Q: What does r2SCAN give for CrMnB$_3$ in Cmcm, No. 63?
A: The K$_0$ is 233 GPa.

Q: What does r2SCAN give for Sc6Mg5In in Cmmm?
A: The K$_0$ is 55 GPa.

Task: estimate the r2SCAN result for Sc$_8$MnZn$_2$ in C2/m, No. 12.
Answer: K$_0$ 62 GPa

Task: estimate the r²SCAN+rVV10 result for NaInI4 in P21/c.
Answer: K$_0$ 10 GPa